Computed values

compound & space group & functional & remark & result \\
\hline
WRuPtNi & I-4m2 & PBEsol & - & single-crystal elastic constant C13 246.4 GPa; single-crystal elastic constant C33 465.7 GPa; single-crystal elastic constant C44 170.2 GPa; directionally averaged bare plasma frequency 4.655 eV; in-plane Drude plasma frequency 4.464 eV; ωp ∥ c 5.014 eV \\
V2Al & I4/mmm & HSE06 & - & single-crystal elastic constant C13 102.6 GPa; single-crystal elastic constant C33 252.2 GPa; single-crystal elastic constant C44 123.2 GPa; νH 0.237; longitudinal wave velocity of the polycrystalline aggregate 7.739 km s⁻¹; S-wave velocity of the polycrystalline material 4.543 km s⁻¹ \\
LaAgCdP2 & P3m1 & PBEsol & - & single-crystal elastic constant C13 51.92 GPa; single-crystal elastic constant C33 130.1 GPa; single-crystal elastic constant C44 28.03 GPa; νH 0.297; longitudinal wave velocity of the polycrystalline aggregate 4.553 km s⁻¹; S-wave velocity of the polycrystalline material 2.446 km s⁻¹ \\
Sc5InN6 & P-3m1 & r2SCAN & - & single-crystal elastic constant C13 96.01 GPa; single-crystal elastic constant C33 424.9 GPa; single-crystal elastic constant C44 129.5 GPa; νH 0.215; longitudinal wave velocity of the polycrystalline aggregate 8.969 km s⁻¹; S-wave velocity of the polycrystalline material 5.406 km s⁻¹ \\
GaAlN2 & P3m1 & PBEsol & - & single-crystal elastic constant C13 98.30 GPa; single-crystal elastic constant C33 381.0 GPa; single-crystal elastic constant C44 96.97 GPa; νH 0.260; empirical-model Hv 16.93 GPa; longitudinal wave velocity of the polycrystalline aggregate 8.545 km s⁻¹ \\
BaInP & P3m1 & PBEsol & - & single-crystal elastic constant C13 27.93 GPa; single-crystal elastic constant C33 50.49 GPa; single-crystal elastic constant C44 29.80 GPa; νH 0.258; longitudinal wave velocity of the polycrystalline aggregate 3.606 km s⁻¹; S-wave velocity of the polycrystalline material 2.059 km s⁻¹ \\
AuAg & P-6m2 & PBEsol & - & single-crystal elastic constant C13 105.4 GPa; single-crystal elastic constant C33 219.6 GPa; single-crystal elastic constant C44 30.65 GPa; νH 0.390; longitudinal wave velocity of the polycrystalline aggregate 3.560 km s⁻¹; S-wave velocity of the polycrystalline material 1.511 km s⁻¹ \\
ZrSn2S2Se4 & P3m1 & HSE06+D3(BJ) & - & single-crystal elastic constant C13 15.32 GPa; single-crystal elastic constant C33 45.28 GPa; single-crystal elastic constant C44 13.77 GPa; νH 0.237 \\
TiAuZn2 & P4/mmm & PBEsol & - & single-crystal elastic constant C13 109.6 GPa; single-crystal elastic constant C33 159.6 GPa; single-crystal elastic constant C44 71.23 GPa; νH 0.356 \\
BeGeN2 & I-42d & PBEsol & - & single-crystal elastic constant C13 139.6 GPa; single-crystal elastic constant C33 344.2 GPa; single-crystal elastic constant C44 196.9 GPa; νH 0.209; longitudinal wave velocity of the polycrystalline aggregate 8.948 km s⁻¹; S-wave velocity of the polycrystalline material 5.425 km s⁻¹ \\
WMoRu2 & P4/mmm & SOGGA & - & single-crystal elastic constant C13 269.2 GPa; single-crystal elastic constant C33 452.3 GPa; single-crystal elastic constant C44 167.8 GPa; νH 0.318; longitudinal wave velocity of the polycrystalline aggregate 6.024 km s⁻¹; S-wave velocity of the polycrystalline material 3.115 km s⁻¹ \\
VIrGa & I4mm & PBEsol & - & single-crystal elastic constant C13 187.2 GPa; single-crystal elastic constant C33 236.6 GPa; single-crystal elastic constant C44 125.2 GPa; directionally averaged bare plasma frequency 4.128 eV; in-plane Drude plasma frequency 3.510 eV; ωp ∥ c 5.147 eV \\
Zr2Pt2GeSi & R3m & PBEsol & - & single-crystal elastic constant C13 111.5 GPa; single-crystal elastic constant C33 269.7 GPa; single-crystal elastic constant C44 60.67 GPa; νH 0.322; longitudinal wave velocity of the polycrystalline aggregate 5.067 km s⁻¹; S-wave velocity of the polycrystalline material 2.598 km s⁻¹ \\
LaPtTe & P-6m2 & HSE06 & - & single-crystal elastic constant C13 57.06 GPa; single-crystal elastic constant C33 105.4 GPa; single-crystal elastic constant C44 47.95 GPa; νH 0.294; longitudinal wave velocity of the polycrystalline aggregate 3.898 km s⁻¹; S-wave velocity of the polycrystalline material 2.106 km s⁻¹ \\
MoAu6Al & P4/mmm & PBEsol & not the ground state & single-crystal elastic constant C13 160.5 GPa; single-crystal elastic constant C33 181.9 GPa; single-crystal elastic constant C44 48.93 GPa; maximum spin magnetic moment on a single atom 1.720 μ_B; νH 0.426; longitudinal wave velocity of the polycrystalline aggregate 3.516 km s⁻¹ \\
WVN & P3m1 & PBEsol & - & single-crystal elastic constant C13 257.9 GPa; single-crystal elastic constant C33 450.1 GPa; single-crystal elastic constant C44 122.4 GPa; directionally averaged bare plasma frequency 6.871 eV; in-plane Drude plasma frequency 6.658 eV; ωp ∥ c 7.278 eV \\